thermal ALD, film: TiN, starting surface: TiN(100), mixed N/Ti termination, pulse sequence: TiCl4, (CH3)2NNH2, doses: 10 Pa for 2 s then 100 Pa for 10 s, with 5 s purges by a mean-field microkinetic model on RPBE//rev-vdW-DF2 (worse than guessing on published processes) (remark: this model missed its lab check; the model lacks some of a nitride's states, so a lack of growth may be false; no growth of TiN; that may be false, as this functional puts deposition too far uphill) -> net N growth per cycle at 400 °C 0.00 atoms/nm², net Ti growth per cycle at 400 °C 0.00 atoms/nm²